hexagonal SiC (#186), primary knock-on silicon atom, single 67.5 eV recoil event, 4H structure, one of the nonequivalent lattice sites, 4-fold coordinated by C, 192-atom simulation cell, T = 0 K, initial velocity along [0.71 0.07 -0.78 1] at 22° to a nearest-neighbor direction, aimed 0.7 Å wide of the C atom 1.8 Å ahead | PBEsol on r2SCAN geometries (remark: not checked against measurements; run without spin, though a magnetic state lies lower) | total formation energy of the relaxed residual defects 23.06 eV
MoO2Br2 on O-precovered Mo(110) (6.2 O/nm²), 1.12 nm² of surface per periodic cell | optB88-vdW//rev-vdW-DF2 (remark: the same calculation in rev-vdW-DF2 missed its lab check on clean surfaces; the layer rearranges into a higher form than its reference, and a lower one may exist; it may split as it lands) | energy of adsorption (negative = exothermic) -4.07 eV | ΔΔE_ads vs. clean surface (positive = weaker binding) 1.30 eV
clean W(110), reaction Hf(OiPr)4 → Hf(OiPr)3* + OiPr* (Hf(OiPr)4 = tetraisopropoxohafnium) at a full inhibitor layer of butanethiol (bound by BuSH → C4H9* + S* + ½ H2; 2.7 per nm²), less one molecule per cell,, cell footprint 1.48 nm² | r2SCAN+rVV10 (remark: an unconfirmed saddle; the inhibitors move aside, over an unknown barrier) | Hf–O distance between the reacting atoms in the transition state 2.94 Å | Hf–W distance between the reacting atoms in the transition state 3.03 Å | O–W distance between the reacting atoms in the transition state 1.97 Å
amorphous In-Ga-Zn oxide (In:Ga:Zn = 3:2:1), In atom (with a share of the trapped electrons; neighbours O at 2.08, 2.20 and 2.32 Å; nearest metal In at 3.14 Å; 1.65 Å from the defect) at an O vacancy (charge 0; the missing O was bonded to 2 In and 1 Ga; nearest metals In at 1.7 Å, In at 1.8 Å, Ga at 2.4 Å, In at 3.0 Å and Ga at 3.4 Å) | LAK ΔSCF on r2SCAN geometries (remark: not checked against measurements; a learned potential made the glass) | indium 3d core-level binding energy minus its mean value in the film without defects -0.60 eV
amorphous In-Ga oxide (In:Ga = 3:1), Ga atom (bonded to 4 O; 3.91 Å from the defect) at an O vacancy holding one H (charge +1; as H on metal; the missing O was bonded to 1 In and 2 Ga; nearest metals Ga at 2.1 Å, In at 2.3 Å, Ga at 2.7 Å, Ga at 3.3 Å and In at 3.5 Å) | r²SCAN (remark: such values missed their lab check; a learned potential made the glass) | quadrupole interaction constant C_Q of the ⁷¹Ga nucleus 32.3 MHz | EFG asymmetry parameter η 0.29
amorphous Si3N4 with 4.3 NH2 and 4.3 NH per nm², reaction Ru(tmm)(CO)3 → Ru(tmm)(CO)2* + CO (Ru(tmm)(CO)3 = tricarbonyl(trimethylenemethane)ruthenium) at a full inhibitor layer of butylamine (bound by BuNH2 → C4H11N*; 1.7 per nm²), less one molecule per cell,, 1.16 nm² cell | r2SCAN+rVV10 (remark: not checked against measurements; its edge-sharing tetrahedra may be unusually reactive; one patch of a glass that a learned potential made; other bonds change too; the slab has a lower form) | reaction energy to the adsorbed products, relative to the separated reactants 0.07 eV | ΔE_rxn (separated reactants → separated products) 0.34 eV
underdense amorphous InGaZnO4 of density 5.53 g/cm³, In atom (bonded to 4 O; to 5 O without the defect; 2.98 Å from the defect) at an O vacancy (charge +2; the missing O was bonded to 3 In; nearest metals In at 2.3 Å, In at 2.4 Å, In at 3.0 Å, Ga at 3.5 Å and In at 3.6 Å) | LAK on r2SCAN geometries (remark: such values missed their lab check, which had only other elements; a learned potential made the glass; includes a lasting rearrangement of the glass) | quadrupole coupling constant C_Q of ¹¹⁵In -402 MHz
gas-phase ion-pair formation e⁻ + Zn(CH2SiMe3)Cl → ZnCl⁻ + CH2SiMe3⁺ (rearranged) + e⁻ | PBE0-D3(BJ)//ωB97X-D3(BJ) (remark: not checked against measurements) | thermochemical onset at 0 K 7.47 eV
Si dangling bond back-bonded to two N and one O near the Si2N2O/Si(001) interface, 3.5 Å into the amorphous Si2N2O from interface 1, total charge 0, reaction: Si-H + H′2 → Si-H′ + HH′ | HISS + transition-state theory with a kT/h prefactor (remark: one path at one site in one model; not checked against measurements) | decadic logarithm of the forward rate constant in 1/s, corrected for zero-point energy, at 125 °C -14.0 | decadic logarithm of the forward rate constant in 1/s, corrected for zero-point energy, at 400 °C -2.8 | log10 of the backward rate constant in s⁻¹, including ZPE correction, at 125 °C -21.8 | log10 of the backward rate constant in s⁻¹, including ZPE correction, at 400 °C -7.4
additional lanthanum atom in the amorphous Ru50Ta50 matrix, largest interstitial voids as initial sites, relaxed, arithmetic mean over sites | r²SCAN (remark: not checked against measurements; a learned potential made the glass; other atoms move most in some hops) | solution energy at the saddle point of the lowest-barrier hop, relative to bulk La 3.70 eV
ferroelectric LiNbO3 (R3c), Sn on Nb's site, in the growth that favours it most, with chemical potentials relative to the elements of -3.41 eV for Sn and -7.72 eV for Nb | r2SCAN with HSE06 band edges (remark: not checked against measurements) | defect formation energy of the +3 charge state for E_F at the valence band edge -0.85 eV | defect formation energy of the +2 charge state for E_F at the valence band edge 0.43 eV | defect formation energy of the +1 charge state for E_F at the valence band edge 1.53 eV | defect formation energy of the -1 charge state for E_F at the valence band edge 3.22 eV | formation energy ΔE_f with the Fermi level at the center of the bandgap 0.71 eV
one layer of PtS2 placed on one layer of In2Se3 in its polar α phase, 2×2 top layer, 30° interlayer rotation, √3×√3 polar bottom layer strained to fit, its intrinsic dipole pointing away from PtS2 above its sixfold side | optB86b-vdW (remark: not checked against measurements) | energy of the highest PtS2 valence state with respect to the vacuum underneath the polar layer -5.138 eV
Ru(0001), with a quarter layer of O in hcp hollows (2×2), C atom (bonded to 3 H and Si; one of 2 alike) of intact adsorbed SiMe2(NMe2)2, coverage 0.99 per nm² | r2SCAN ΔSCF on r2SCAN+rVV10 geometries (remark: not checked against measurements; the hole is probably overscreened in this small cell; a charge-transfer final state, so the main line may lie higher) | C 1s core-level shift relative to C bonded to 3 H and Si in gas-phase SiMe2(NMe2)2 after adding the work function of the adsorbate-free surface 0.60 eV | final-state (screening) part of the C 1s shift (relative to C bonded to 3 H and Si in gaseous SiMe2(NMe2)2, after adding the adsorbate-free surface's work function) -0.90 eV
zinc-blende AlP, aluminum-site boron, neutral defects at 1e20 cm⁻³ | HSE06 (partly with r2SCAN force constants) + T-matrix and Boltzmann transport (remark: the same calculation in r2SCAN missed its lab check) | lattice thermal conductivity at 300 K with a boundary scattering length of 20 nm 11.4 W m-1 K-1 | lattice thermal conductivity at 300 K with a boundary scattering length of 100 nm 24.2 W m-1 K-1 | lattice thermal conductivity at 300 K with a boundary scattering length of 1000 nm 46.2 W m-1 K-1
CH3C(CH2)CH2 on tetragonal MoSi2(112) with Si termination | optB88-vdW//rev-vdW-DF2 (remark: the same calculation in rev-vdW-DF2 missed its lab check) | ΔE_form (ref. CH4(g) and H2(g)) 2.39 eV
aqueous Ge–Ge bond scission in the Ge model cluster Ge(GeH3)(OH)2–GeH3 by HF, microsolvated by 3 extra waters, 1 mol/L etchant, direct reaction without forming an adduct, not the most favorable path found | LC-ωPBE-D3(BJ)/SMD//B3LYP-D4 (remark: this method missed its lab check; ωB97M-V's barriers for Ge and SiGe are far above those from measured etch rates) | overall free-energy barrier ΔG‡ (25 °C, largest climb from the reactants or any earlier minimum) 154.4 kJ mol⁻¹
wurtzite ZnO (P63mc), Ge on Zn's site, charge +2, no free-carrier scattering, 1e20 defects/cm³ | r2SCAN + T-matrix and Boltzmann transport (remark: this method missed its lab check on dopants that give free carriers; the defect's scattering is probably a little low) | avg. phonon-defect scattering rate (ΔIFC only, f = 1.5 THz) 1.3 ns⁻¹ | avg. phonon-defect scattering rate (ΔIFC only, f = 2 THz) 4.4 ns⁻¹ | avg. phonon-defect scattering rate (ΔIFC only, f = 3 THz) 42 ns⁻¹ | avg. phonon-defect scattering rate (ΔIFC only, f = 4 THz) 51 ns⁻¹
a free-standing (100) film of 6 cation layers cut from antipolar orthorhombic (Pbca) HfO2, indexed on a 10.0 × 5.2 × 5.0 Å cell, with 1 NH3 taken up on each face per 26 Å² cell | r2SCAN+rVV10 (remark: not checked against measurements) | mean metal–ligand bond distance ⟨d⟩ in metal layer 1 numbered from the surface and averaged over the two faces 2.107 Å | mean metal–ligand bond distance ⟨d⟩ in metal layer 2 numbered from the surface and averaged over the two faces 2.129 Å | mean metal–ligand bond distance ⟨d⟩ in metal layer 3 numbered from the surface and averaged over the two faces 2.134 Å
the fcc Cu(111) / 4 atomic planes of hcp Ti(0001) / hcp Ru(0001) junction, listed from the bottom up, matched at 19:13:16 surface cells, strained by up to 2.4%, each crystal's close-packed rows turned from the last one's by 10° then 14° | PBEsol (remark: the same calculation in r2SCAN missed its lab check; an idealized interface) | work of adhesion (between the lower Cu and the Ti) 3.61 J/m² | work of adhesion between the Ti and the upper Ru 5.33 J/m^2
transition state of the gas-phase reaction MoH2Cp2 + Si(OH)(NH2)3 → MoH(OSi(NH2)3)Cp2 + H2, singlet path; second reactant: a molecular model of a silanol on nitride; surface modeled: silicon nitride | ωB97X-D3(BJ) | imaginary frequency ν‡ (absolute value) 654 1/cm | length of the additional Mo-H bond between the two reactants 2.35 Å | MBO of the extra Mo–H bond between the two reactants 0.19 | Hirshfeld group charge Q of the atoms originating from the first reactant 0.51 e
gaseous Mo(MeCp)(CO)⁻, triplet, anion of: carbonyl(methylcyclopentadienyl)molybdenum | r2SCAN-D4//ωB97X-D3(BJ) (remark: a ground state's spin is unsure) | E_elec(S = 2) − E_elec(S = 1) 0.01 eV
amorphous SiBCN containing 8 atomic percent hydrogen (modeled as Si28B24N54C8H10), one CO2 molecule, one cell's bottleneck, ring composition 7 Si, 4 B, 1 C, 10 N, center 2.17 Å from the nearest unperturbed host atom, shortest guest–host distance 2.05 Å (O–H) | rev-vdW-DF2 on r2SCAN+rVV10 geometries (remark: not checked against measurements; the glass is a bond-switching model; for the intact gas, which may also react with the glass) | activation energy of permeability (peak of the lowest-barrier path across the glass, gas-phase reference) 1.02 eV | percolation barrier for diffusion through the glass, measured from the deepest site 1.51 eV
amorphous In-Ga-Zn-O (In:Ga:Zn = 1:3:6), O atom (bonded to 1 Ga and 2 Zn; to 1 Ga and 3 Zn without the defect; 2.74 Å from the defect) at an O vacancy (charge +2; the missing O was bonded to 1 Ga and 3 Zn; nearest metals Zn at 2.0 Å, Zn at 2.5 Å, Zn at 2.7 Å, Ga at 2.8 Å and Ga at 3.1 Å) | HSE06 on r2SCAN geometries (remark: such values missed their lab check; a learned potential made the glass; includes a lasting rearrangement of the glass) | C_Q (e²qQ/h) of ¹⁷O 4.31 MHz
amorphous In-Ga-Zn-O (In:Ga:Zn = 3:1:2), Zn atom (neighbours O at 1.90, 1.97 and 1.99 Å; nearest metal Ga at 2.68 Å; 1.96 Å from the defect) at an O vacancy (charge +1; the missing O was bonded to 1 In, 1 Ga and 2 Zn; nearest metals Ga at 1.9 Å, Zn at 2.0 Å, Zn at 2.4 Å, In at 2.6 Å and In at 3.4 Å) | r²SCAN (remark: not checked against measurements; a learned potential made the glass; the isotropic part lacks core polarization; this form is never the stable one in HSE06) | zinc-67 isotropic hyperfine constant 175 MHz | principal ⁶⁷Zn HFCC (smallest in magnitude) 164 MHz | principal value of A(⁶⁷Zn) with the second-largest magnitude 166 MHz | ⁶⁷Zn HFC tensor principal value of greatest magnitude 196 MHz